First-principles data

Formula; Symmetry; Theory; Remark; net magnetization [μ_B/atom]
orthorhombic ZnAlPS; Pmm2; r²SCAN; -; 0.0
orthorhombic La2SnO5; Pnma; r²SCAN; -; 0.0
olivine iron silicon sulfide; -; r²SCAN; -; 0.0
monoclinic AgCuMgSiS4; Pc; r²SCAN; -; 0.0
orthorhombic Nd2NiO4; Cmce; r2SCAN+U; 4f moments left out; 0.0
TaW5; Cmmm; r²SCAN; -; 0.0
monoclinic Li6Hg3Tl; P21/m; r²SCAN; -; 0.0
Pd2Ge; I4/mmm; r²SCAN; -; 0.0
monoclinic K4Nb15O24; C2/m; r²SCAN; -; 0.0
Ta2Cr2C3; C2/m; r²SCAN; -; 0.0
monoclinic Sb2TeSe2; C2/m; r2SCAN+rVV10; -; 0.0
Hf3GeO8; I-42m; HSE06; -; 0.0
ferroelectric lead bismuth niobate; -; HSE06; -; 0.0
triclinic tetravanadium heptoxide; P-1; HSEsol; -; 0.5
rhombohedral TiMo(PO4)3; R-3; r²SCAN; the magnetic order is undecided; 0.1
tetragonal Pd5AlP; P4/mmm; r²SCAN; -; 0.0
calcite-type zinc carbonate; -; optB86b-vdW; -; 0.0
tetragonal CdZnTe2; I-42d; HSE06+D3; -; 0.0
hexagonal MgPb2; P63/mmc; rev-vdW-DF2; -; 0.0
monoclinic AgGe3Te4; Pm; r²SCAN; -; 0.0
hexagonal Gd2PdP2; P63/mmc; r²SCAN; the magnetic order is undecided; 2.8
Ba3Fe2WO9; P63/mmc; r2SCAN+U; -; 0.0
Gd3CuO6; Ia-3; r2SCAN+U; -; 1.9
orthorhombic indium tungstate; -; r²SCAN; -; 0.0
trigonal BiGaTeO6; P-31c; HSE06; -; 0.0
orthorhombic Y2CdPb3; Cmmm; r²SCAN; -; 0.0
Fe4Co8Ga3Ge; Pm-3m; r²SCAN; -; 1.3
orthorhombic YGeH; Cmcm; r²SCAN; -; 0.0
trigonal TiNb2O6; P321; r²SCAN; -; 0.2
orthorhombic SrSi2O5; Cmce; r²SCAN; -; 0.0
CuGePS; R3m; r²SCAN; -; 0.0
hexagonal BaSb; P-62m; r²SCAN; -; 0.0